DFT results

* BaZn4GeSi2 (space group P4/mmm): DFT (PBEsol) crystallographic density D$_x$ 5.822 g/cm^3, average nearest-neighbor distance 2.618 Å, unit cell dimension a 4.435 Å, c-axis lattice parameter 7.651 Å, ⟨d⟩ from the Zn site to its 4 NNs 2.574 Å
* orthorhombic NbMo (space group Imma): DFT (r2SCAN) crystallographic density D$_x$ 9.375 g/cm^3, average nearest-neighbor distance 2.756 Å, unit cell dimension a 3.218 Å, cell parameter along the b axis 4.518 Å, c-axis lattice parameter 9.202 Å, d$_{min}$(Mo–any atom) 2.737 Å
* hexagonal ZnSe (space group P6$_3$/mmc): DFT (r2SCAN) crystallographic density D$_x$ 6.321 g/cm^3, average nearest-neighbor distance 2.667 Å, unit cell dimension a 3.780 Å, c-axis lattice parameter 6.128 Å, ⟨d⟩ from the Zn site to its 6 NNs 2.667 Å; vs expt.: ZnSe (zincblende, F-43m): density = 5.27 g/cm³
* Zn3CdS4 (space group Pm-3m): DFT (r2SCAN) crystallographic density D$_x$ 5.213 g/cm^3, average nearest-neighbor distance 2.591 Å, unit cell dimension a 5.182 Å, average distance between Cd and its 6 nearest neighbours 2.591 Å, average distance between Zn and its 6 nearest neighbours 2.591 Å
* rhombohedral Ca$_2$In$_4$SO$_7$ (space group R3m): DFT (r2SCAN) crystallographic density D$_x$ 5.383 g/cm^3, average nearest-neighbor distance 2.228 Å, unit cell dimension a 6.687 Å, c-axis lattice parameter 16.33 Å, average distance between O and its 4 nearest neighbours 2.226 Å, average distance between S and its 4 nearest neighbours 2.545 Å
* monoclinic Pb$_2$Ge$_3$Si$_3$ (space group Pm): DFT (r2SCAN) crystallographic density D$_x$ 5.832 g/cm^3, average nearest-neighbor distance 2.486 Å, unit cell dimension a 5.939 Å, cell parameter along the b axis 4.142 Å, c-axis lattice parameter 8.294 Å, conventional unit cell angle β 90.33 deg
* tetragonal NbAu$_4$ (space group I4/m): DFT (r2SCAN) crystallographic density D$_x$ 16.81 g/cm^3, average nearest-neighbor distance 2.845 Å, unit cell dimension a 6.409 Å, c-axis lattice parameter 4.236 Å, ⟨d⟩ from the Nb site to its 12 NNs 2.897 Å
* monoclinic Sc$_4$PTe$_4$ (space group C2/m): DFT (r2SCAN) crystallographic density D$_x$ 5.113 g/cm^3, average nearest-neighbor distance 2.781 Å, unit cell dimension a 13.53 Å, cell parameter along the b axis 4.017 Å, c-axis lattice parameter 9.988 Å, conventional unit cell angle β 120.4 deg
* orthorhombic Ba$_3$Ca (space group Cmmm): DFT (r2SCAN) crystallographic density D$_x$ 3.183 g/cm^3, average nearest-neighbor distance 4.135 Å, unit cell dimension a 5.144 Å, cell parameter along the b axis 6.770 Å, c-axis lattice parameter 13.54 Å, ⟨d⟩ from the Ca site to its 8 NNs 4.174 Å
* orthorhombic Ti$_3$C (space group Cmcm): DFT (r2SCAN) crystallographic density D$_x$ 4.843 g/cm^3, average nearest-neighbor distance 2.234 Å, unit cell dimension a 3.053 Å, cell parameter along the b axis 9.781 Å, c-axis lattice parameter 7.148 Å, mean first-shell distance at the Ti site 2.711 Å
* monoclinic Ca$_2$CdZnSe$_2$S$_2$ (space group C2): DFT (r2SCAN) crystallographic density D$_x$ 3.539 g/cm^3, average nearest-neighbor distance 2.507 Å, unit cell dimension a 13.55 Å, cell parameter along the b axis 6.064 Å, c-axis lattice parameter 6.022 Å, conventional unit cell angle β 114.4 deg
* monoclinic Lu$_4$Si$_3$GeO$_{14}$ (space group Pm): DFT (r2SCAN) crystallographic density D$_x$ 6.525 g/cm^3, average nearest-neighbor distance 1.737 Å, unit cell dimension a 5.042 Å, cell parameter along the b axis 7.930 Å, c-axis lattice parameter 7.311 Å, conventional unit cell angle β 109.8 deg
* hexagonal V$_3$SnC$_2$ (space group P6$_3$/mmc): DFT (r2SCAN) crystallographic density D$_x$ 6.916 g/cm^3, average nearest-neighbor distance 2.169 Å, unit cell dimension a 3.020 Å, c-axis lattice parameter 17.96 Å, ⟨d⟩ from the Sn site to its 12 NNs 2.947 Å
* Zr4Nb3VW4 (space group P2/m): DFT (r2SCAN) crystallographic density D$_x$ 10.51 g/cm^3, average nearest-neighbor distance 2.834 Å, unit cell dimension a 5.473 Å, cell parameter along the b axis 5.376 Å, c-axis lattice parameter 7.678 Å, conventional unit cell angle β 90.52 deg
* orthorhombic YCoGa$_2$ (space group Cmcm): DFT (r2SCAN) crystallographic density D$_x$ 6.958 g/cm^3, average nearest-neighbor distance 2.548 Å, unit cell dimension a 4.003 Å, cell parameter along the b axis 10.18 Å, c-axis lattice parameter 6.733 Å, ⟨d⟩ from the Ga site to its 12 NNs 2.893 Å
* ZrSn3S7Se (space group P3m1): r2SCAN+rVV10 crystallographic density D$_x$ 4.440 g/cm^3, average nearest-neighbor distance 2.584 Å, unit cell dimension a 3.685 Å, c-axis lattice parameter 23.88 Å, ⟨d⟩ from the Zr site to its 6 NNs 2.568 Å
* tetragonal Ti$_8$Mo$_2$NiPd (space group I4/mmm): DFT (r2SCAN) crystallographic density D$_x$ 6.530 g/cm^3, average nearest-neighbor distance 2.689 Å, unit cell dimension a 4.442 Å, c-axis lattice parameter 19.07 Å, ⟨d⟩ from the Pd site to its 8 NNs 2.689 Å
* rock-salt MgSe, +3% biaxial strain in the (110) plane: DFT (r2SCAN) crystallographic density D$_x$ 4.022 g/cm^3, average nearest-neighbor distance 2.754 Å, shortest bond length from Mg to its first coordination sphere 2.754 Å, longest Mg bond length in the first coordination shell 2.814 Å, perpendicular strain ε$_⊥$ along the (110) normal -1.444 %; vs expt.: unstrained MgSe (rock salt, Fm-3m): density = 4.21 g/cm³
* monoclinic CsVOBr$_2$Cl$_2$ (space group C2): DFT (r2SCAN) crystallographic density D$_x$ 3.364 g/cm^3, average nearest-neighbor distance 2.305 Å, unit cell dimension a 11.94 Å, cell parameter along the b axis 5.152 Å, c-axis lattice parameter 7.357 Å, conventional unit cell angle β 110.1 deg
* Li2GeSe3 (space group Cc): DFT (r2SCAN) crystallographic density D$_x$ 3.766 g/cm^3, average nearest-neighbor distance 2.395 Å, unit cell dimension a 6.923 Å, cell parameter along the b axis 12.55 Å, c-axis lattice parameter 6.779 Å, conventional unit cell angle β 104.5 deg
* hexagonal HfTiCu$_4$Al$_2$ (space group P$\bar{6}$m2): DFT (r2SCAN) crystallographic density D$_x$ 7.703 g/cm^3, average nearest-neighbor distance 2.509 Å, unit cell dimension a 4.143 Å, c-axis lattice parameter 7.752 Å, ⟨d⟩ from the Cu site to its 11 NNs 2.634 Å
* Hf3ZrSe8 (space group P2/m): DFT (r2SCAN) crystallographic density D$_x$ 6.859 g/cm^3, average nearest-neighbor distance 2.637 Å, unit cell dimension a 6.605 Å, cell parameter along the b axis 3.826 Å, c-axis lattice parameter 12.05 Å, conventional unit cell angle β 90.02 deg
* monoclinic InAl$_3$As$_3$N (space group Pm): DFT (r2SCAN) crystallographic density D$_x$ 4.455 g/cm^3, average nearest-neighbor distance 2.225 Å, unit cell dimension a 6.264 Å, cell parameter along the b axis 3.828 Å, c-axis lattice parameter 6.754 Å, conventional unit cell angle β 90.03 deg
* tetragonal Li$_2$GaBSe$_4$ (space group I$\bar{4}$): DFT (r2SCAN) crystallographic density D$_x$ 4.132 g/cm^3, average nearest-neighbor distance 2.238 Å, unit cell dimension a 5.777 Å, c-axis lattice parameter 9.882 Å, mean first-shell distance at the Se site 2.076 Å
* orthorhombic Mg$_4$TeS$_2$Se (space group Pmm2): DFT (r2SCAN) crystallographic density D$_x$ 2.934 g/cm^3, average nearest-neighbor distance 2.528 Å, unit cell dimension a 4.205 Å, cell parameter along the b axis 8.426 Å, c-axis lattice parameter 5.877 Å, average distance between S and its 4 nearest neighbours 2.489 Å
* BaMg2N2 (space group P-3m1): hybrid DFT (HSE06) crystallographic density D$_x$ 4.555 g/cm^3, average nearest-neighbor distance 2.334 Å, unit cell dimension a 3.677 Å, c-axis lattice parameter 6.663 Å, ⟨d⟩ from the Mg site to its 4 NNs 2.196 Å
* Cs2LuAgBr6 (space group Fm-3m): hybrid DFT (HSE06) crystallographic density D$_x$ 4.773 g/cm^3, average nearest-neighbor distance 3.009 Å, unit cell dimension a 11.27 Å, ⟨d⟩ from the Lu site to its 6 NNs 2.748 Å
* V2Ag3 (space group I4/mmm): DFT (r2SCAN) crystallographic density D$_x$ 9.081 g/cm^3, average nearest-neighbor distance 2.690 Å, unit cell dimension a 2.690 Å, c-axis lattice parameter 21.51 Å, ⟨d⟩ from the Ag site to its 12 NNs 2.822 Å
* In3AlAs4 (space group Pm): DFT (r2SCAN) crystallographic density D$_x$ 5.170 g/cm^3, average nearest-neighbor distance 2.550 Å, unit cell dimension a 6.954 Å, cell parameter along the b axis 4.230 Å, c-axis lattice parameter 7.328 Å, conventional unit cell angle β 90.05 deg
* monoclinic Mg$_4$CdO$_5$ (space group C2/m): DFT (r2SCAN) crystallographic density D$_x$ 4.759 g/cm^3, average nearest-neighbor distance 2.087 Å, unit cell dimension a 10.14 Å, cell parameter along the b axis 3.040 Å, c-axis lattice parameter 7.533 Å, conventional unit cell angle β 119.5 deg
* tetragonal ScPtCd (space group I4mm): DFT (r2SCAN) crystallographic density D$_x$ 10.54 g/cm^3, average nearest-neighbor distance 2.802 Å, unit cell dimension a 3.500 Å, c-axis lattice parameter 9.066 Å, ⟨d⟩ from the Cd site to its 10 NNs 2.953 Å
* monoclinic ScGaBi$_2$S$_6$ (space group Pm): hybrid DFT (HSE06) crystallographic density D$_x$ 4.776 g/cm^3, average nearest-neighbor distance 2.534 Å, unit cell dimension a 6.247 Å, cell parameter along the b axis 3.785 Å, c-axis lattice parameter 11.02 Å, conventional unit cell angle β 104.7 deg